First-principles data

| Formula | Symmetry | Case | Theory | Remark | Result |
|---|---|---|---|---|---|
| Sr6S5Se | C2/m | Ba substituting for Sr (site 1 of 2), 1 in 24 | DD-r2SCANH | - | calculated maximum gap around the Fermi energy 4.231 eV; calculated HOMO-LUMO energy gap ΔEHL 4.231 eV |
| ReOF2 | - | bismuth substitutional on rhenium (BiRe) in a sheet, 1 in every 8 substituted | HSEsol | doubtful | calculated maximum gap around the Fermi energy 0.799 eV |
| Tl5Te2Br | No. 140 | - | evGW0@r2SCAN | - | calculated maximum gap around the Fermi energy 0.530 eV; calculated HOMO-LUMO energy gap ΔEHL 0.530 eV |
| Zn3Mo2O9 | No. 11 | bismuth substitutional on zinc (BiZn) (site 2 of 3), 1 in every 6 substituted | SOGGA11-X | - | calculated maximum gap around the Fermi energy 3.115 eV; calculated HOMO-LUMO energy gap ΔEHL 2.649 eV; M_tot per cell 1 μB |